Crystal & System & Method & Remark & Peak cross-section of the O K-edge absorption (1st of 3 peaks) [Mb] & Peak cross-section of the O K-edge absorption (2nd of 3 peaks) [Mb] & Peak cross-section of the O K-edge absorption (3rd of 3 peaks) [Mb] \\
\hline
amorphous InGaZnO4 (cooled at 3 K/ps) & O atom (neighbours Ga at 1.83 Å (which has 4 O), Ga at 1.85 Å (4 O), Zn at 1.97 Å (4 O)), defect-free, quenched sample 3, 1 eV broadening, energy scale calibrated to ZnO's measured peak & LAK with a full core hole on r2SCAN geometries & not checked against measurements; a learned potential made the glass & 1.34 & 0.39 & 0.40 \\